Computed values

We ran DFT (PBEsol) on La2PtAgZn4 [Amm2] and found that its resistivity ρ at 300 K is 46 micro-ohm cm. When Nb2InB2 [Cmmm] is calculated with r2SCAN meta-GGA, the resistivity ρ at 300 K is 33 micro-ohm cm. We ran DFT (PBEsol) on TiNbNi [Ima2] and found that its resistivity ρ at 300 K is 65 micro-ohm cm. When MgZrPd2 [P4/mmm] is calculated with DFT (PBEsol) (remark: doubtful), the resistivity ρ at 300 K is 25 micro-ohm cm. We ran r2SCAN meta-GGA on Mo4SiCN2 [Pmm2] and found that its resistivity ρ at 300 K is 31 micro-ohm cm. When HfNbMo3 [R3m] is calculated with r2SCAN meta-GGA, the resistivity ρ at 300 K is 12 micro-ohm cm. When LuAlSi2 [P-3m1] is calculated with r2SCAN meta-GGA, the resistivity ρ at 300 K is 24 micro-ohm cm. We ran r2SCAN meta-GGA on CaAuSi3 [I4mm] (on the lattice of CaCuSi3) and found that its resistivity ρ at 300 K is 18 micro-ohm cm. We ran DFT (PBEsol) on IrRh [P4/mmm] and found that its resistivity ρ at 300 K is 5 micro-ohm cm. When white tin (Sn) is calculated with r2SCAN meta-GGA, the resistivity ρ at 300 K is 11 micro-ohm cm. In the lab, it shows a resistivity of 11.5 μΩ cm (293 K, bulk). We ran r2SCAN meta-GGA on YNi2Zn3 [P6/mmm] and found that its resistivity ρ at 300 K is 13 micro-ohm cm. We ran r2SCAN meta-GGA on CaCo2GeP [I4mm] and found that its resistivity ρ at 300 K is 20 micro-ohm cm. When BaAgSn [P4/nmm] is calculated with r2SCAN meta-GGA, the resistivity ρ at 300 K is 55 micro-ohm cm. When VW3CN3 [Amm2] is calculated with DFT (PBEsol), the resistivity ρ at 300 K is 17 micro-ohm cm. We ran r2SCAN meta-GGA on Ta2NbCN2 [Ama2] and found that its resistivity ρ at 300 K is 27 micro-ohm cm. We ran r2SCAN meta-GGA on Ti2ZnAl3 [P63/mmc] (on the lattice of Sc2ZnAl3) and found that its resistivity ρ at 300 K is 58 micro-ohm cm.